Computed values

## Na2MnHf2Se6 (space group C2/m)
HSE06 results
theoretical VBM–CBM gap: 1.91 eV

## Cs2KRhF6 (space group Fm-3m)
HSE06 results
theoretical VBM–CBM gap: 4.64 eV

## CaNiO3 (space group P63/mmc)
HSE06 results
theoretical VBM–CBM gap: 2.85 eV

## Rb6Si10O23 (space group Amm2)
HSE06 results
theoretical VBM–CBM gap: 6.17 eV

## Ca2FeO4 (space group I41/acd)
HSE06 results
theoretical VBM–CBM gap: 0.00 eV

## C2H12N2O16S3U2 (space group P1)
HSE06 results
theoretical VBM–CBM gap: 4.27 eV

## La2GaSbO7 (space group Imma)
HSE06 results
theoretical VBM–CBM gap: 3.94 eV

## Co3OF5 (space group Pmn21)
HSE06 results
theoretical VBM–CBM gap: 2.67 eV